First-principles data

Within TASK, a Hf₈Al(101) slab [I4/mmm] (7.8 Å thin film) is found to have a work function of 3.11 eV.

Within DFT-LDA, a MgSc₂Pt₂(100) slab [P4/mbm] (14.9 Å thin film) is found to have a work function of 3.75 eV.